Task: estimate the r²SCAN result for VGaGe<sub>2</sub> (R3m) (lattice fixed to that of InVGe<sub>2</sub>).
Answer: average DOS within approximately ±0.2 eV of the Fermi level 0.482 states/eV per atom and ⟨v<sub>F</sub>⟩ 4.411 10⁵ m/s

Task: estimate the LDA result for WRuHfN<sub>3</sub> (I4mm).
Answer: average DOS within approximately ±0.2 eV of the Fermi level 0.531 states/eV per atom

Q: What does r²SCAN+rVV10 give for WMoP2Br2 (P-6m2)?
A: The average DOS within approximately ±0.2 eV of the Fermi level is 1.010 states/eV per atom.

Q: What does optB88-vdW give for PtRhRu<sub>2</sub> (P3m1)?
A: The average DOS within approximately ±0.2 eV of the Fermi level is 1.236 states/eV per atom.

Q: What does TPSS give for MnFePtNi (Pmmm) (remark: not the ground state)?
A: The average DOS within approximately ±0.2 eV of the Fermi level is 1.018 states/eV per atom, the ⟨v<sub>F</sub>⟩ is 3.174 10⁵ m/s, the spin polarization P close to the Fermi level is 23.76 % and the maximum local spin moment is 2.837 Bohr magnetons.

Task: estimate the GGA-PBEsol result for Nb<sub>2</sub>HfCN<sub>2</sub> (P3m1) ([1-100], [0001] shear strain component = +4.5%).
Answer: average DOS within approximately ±0.2 eV of the Fermi level 0.390 states/eV per atom, ΔE vs. the undeformed cell 16.07 meV atom⁻¹ and shear stress τ 10.28 GPa

Q: What does LDA give for GaCuSi (P4/nmm)?
A: The average DOS within approximately ±0.2 eV of the Fermi level is 0.277 states/eV per atom.

Task: estimate the GGA-PBEsol result for WHfN<sub>2</sub> (P-6m2) ([1-100] axis strained uniaxially by -3%).
Answer: average DOS within approximately ±0.2 eV of the Fermi level 0.439 states/eV per atom, ΔE vs. the undeformed cell 8.253 meV atom⁻¹ and tension-positive uniaxial stress -6.548 GPa